crystal  case  theory  remark  electron affinity (from the bulk band edge, face with the higher vacuum level) [eV]  electron affinity (from the bulk band edge, face with the lower vacuum level) [eV]
a free-standing (110) film of 6 cation layers cut from tetragonal (P42/nmc) HfO2  indexed on a 3.6 × 3.6 × 5.2 Å cell, with 1 × (O replaced by 2 F) on each face per 26 Å² cell  HSE06 on r2SCAN+rVV10 geometries  not checked against measurements; it may have no barrier to the lower form; only metastable; the k-mesh can miss a band edge  3.26  3.12